Calculated properties

crystal & space group & case & experiment & functional & remark & electron work function [eV] \\
\hline
TiNb$_{2}$CN$_{2}$ & I4/mmm & (110)-oriented surface, thickness t = 4.3 Å & - & r2SCAN+SOC & - & 2.98 \\
TaWMo$_{3}$S$_{10}$ & Cm & two-dimensional structure, 2 ML & - & rVV10 & - & 5.91 \\
WC-type ruthenium monoboride & - & (11$\bar{2}$0)-oriented surface, thickness t = 5.7 Å & - & HSE06 & - & 4.19 \\
SrGa$_{5}$ & P6/mmm & (11$\bar{2}$0)-oriented surface, thickness t = 6.8 Å & - & HSE06 & - & 3.52 \\
RuSnSe & - & slab cut parallel to the (010) plane, thickness: approx. 9 Å, indexing: ordered cell & - & MS1 & - & 4.44 \\
NiAl$_{5}$ & P4/mmm & (110)-oriented surface, thickness t = 3.9 Å & - & PBEsol & - & 4.52 \\
TiCoNiZn & F$\bar{4}$3m & (110)-oriented surface, thickness t = 4.1 Å & - & HISS & doubtful & 4.20 \\
Mn$_{3}$Co$_{5}$Ni$_{2}$ & P4/mmm & (110)-oriented surface, thickness t = 5.2 Å & - & LDA & not the ground state & 4.62 \\
Ba$_{3}$Cu$_{2}$Si$_{4}$ & C2/m & (110)-oriented surface, thickness t = 7.7 Å & - & LDA & - & 2.90 \\
PdNi2Al3 & P4/mmm & (110) surface, 10.3 Å film & - & v2-sregTM & - & 4.86 \\
CrCo$_{5}$ & Cm & (010)-oriented surface, thickness t = 6.2 Å & - & r2SCAN & doubtful: the cells may be in different spin or electronic states, so their differences needn't come from the stated change & 4.11 \\
Ti$_{3}$CuAl$_{2}$ & P2/m & (001)-oriented surface, thickness t = 20.5 Å & - & rev-vdW-DF2 & - & 4.30 \\
YSc$_{2}$N & R$\bar{3}$m & (11$\bar{2}$0)-oriented surface, thickness t = 8.1 Å & - & r2SCAN+D3(BJ)+SOC & - & 3.11 \\
Mg13Mn & C2/m & (110) surface, 14.2 Å film & - & rMS-RPBEl & not the ground state & 3.61 \\
chromium diarsenide & Cmc2$_{1}$ & (010)-oriented surface, thickness t = 5.7 Å & - & MS-B86bl & doubtful: the cells may be in different spin or electronic states, so their differences needn't come from the stated change & 4.86 \\
VRh & P4/mmm & (101) surface, 4.3 Å film & - & rev-vdW-DF2 & doubtful: the cells may differ in a second way, such as a distortion that only some of them made, so their differences needn't come from the stated change & 4.98 \\
V$_{5}$Mo$_{3}$ & P4/mmm & (110)-oriented surface, thickness t = 10.7 Å & - & HSE06 & - & 4.77 \\
MnFeSi & P$\bar{6}$2m & (10$\bar{1}$0)-oriented surface, thickness t = 21.8 Å & - & HSE06 & doubtful & 4.32 \\
UCoAs$_{2}$ & P4/nmm & (100)-oriented surface, thickness t = 3.9 Å & - & PBEsol & - & 4.73 \\
Pb$_{4}$CdS$_{5}$ & Immm & (100)-oriented surface, thickness t = 6.1 Å & - & r2SCAN & - & 4.51 \\
UAuSn & P6$_{3}$/mmc & (11$\bar{2}$0)-oriented surface, thickness t = 5.0 Å & - & PBEsol+SOC & - & 4.08 \\
Ir3Rh & Pm-3m & (111) surface, 13.2 Å film & - & LDA & - & 5.68 \\
Ti$_{2}$CuH$_{2}$ & I4/mmm & (100)-oriented surface, thickness t = 9.3 Å & - & LDA & - & 4.17 \\
nickel monosilicide & - & slab cut parallel to the (001) plane, t ≈ 8 Å, outermost Ni atoms replaced with Pt & - & PBEsol & - & 4.77 \\
Rh2O3(II)-type Fe2O3 & Pbcn & (100) surface, 13.8 Å film & Fe2O3 (R-3c): work function = 5.4 eV & PBEsol & doubtful & 4.61 \\
V$_{2}$AgO$_{6}$ & P$\bar{1}$ & (100)-oriented surface, thickness t = 10.4 Å & - & PBEsol+U & - & 6.55 \\
NbMo$_{2}$Se$_{4}$Te$_{2}$ & Cm & two-dimensional structure, 1 ML & - & r2SCAN+D3(BJ) & - & 5.24 \\
V$_{2}$CGe & R3m & (11$\bar{2}$0)-oriented surface, thickness t = 7.4 Å & - & r2SCAN & - & 4.05 \\
Pt$_{3}$Cu$_{4}$ & I4/mmm & (101)-oriented surface, thickness t = 8.2 Å & - & r2SCAN & - & 4.92 \\
Nb$_{3}$Ru$_{4}$Cu & I4/mmm & (100)-oriented surface, thickness t = 4.4 Å & - & PBEsol & - & 4.57 \\
Ba$_{2}$LaAu & P4mm & (110)-oriented surface, thickness t = 13.8 Å & - & r2SCAN+rVV10 & - & 2.41 \\
Mg$_{2}$LaZn$_{2}$Sn$_{2}$ & R$\bar{3}$m & (11$\bar{2}$0)-oriented surface, thickness t = 7.0 Å & - & PBEsol & - & 3.77 \\